Simulation summary

| crystal | case | method | remark | solid-minus-gas difference in arsenic 3d binding energy, taken from the top of the GaAs valence band for the solid and from the vacuum level for AsH3 gas [eV] |
|---|---|---|---|---|
| coherent epitaxial film of AlAs on the (001) surface of GaAs | mean line of the regular As atoms inside the GaAs in a stack | HSE06 ΔSCF | one small model of the interface | -8.39 |